Simulation summary

| Compound | Space group | Case | Method | Result |
|---|---|---|---|---|
| Rh2Pd3 | R-3m | uniaxially strained by -0.8% along [1-100] | TPSS | density of states within about 0.2 eV of the Fermi level 1.757 states/eV per atom |
| LiSmPd2P2 | P-3m1 | uniaxially strained by +1.2% along [1-100] | BEEF-vdW | density of states within about 0.2 eV of the Fermi level 1.458 states/eV per atom; spin polarisation near the Fermi level 66.41 %; largest spin moment on one atom 5.368 μB |
| Pb | I4/mmm | - | PBEsol+SOC | density of states within about 0.2 eV of the Fermi level 0.557 states/eV per atom; mean Fermi velocity 12.61 10⁵ m/s |
| Mo2Co | I4/mcm | uniaxially strained by -2.25% along [110] | BEEF-vdW | density of states within about 0.2 eV of the Fermi level 1.139 states/eV per atom |